DFT results

Compound	Symmetry	Case	Functional	Result
FeW3	Fm-3m	-	EAM (force field)	incompressibility 253 GPa
HfTiN2	P4/mmm	-	GGA-PBEsol	lattice parameter a 3.098 angstrom; unit-cell parameter c 4.364 angstrom; density ρ 10.09 g cm⁻³; average nearest-neighbor distance 2.182 angstrom; min. internuclear distance 2.182 angstrom
AlTaO4	C2/c	(010) surface, 5.0 Å film	HSE06@PBE	electron affinity (EA) 3.15 eV
ZrCoBi	F-43m	neutral Bi-on-Co antisite, 24-atom cell	r²SCAN	average displacement of first-nearest-neighbor atoms away from the defect site 0.316 angstrom; displacement d_max of the most displaced host atom 0.320 angstrom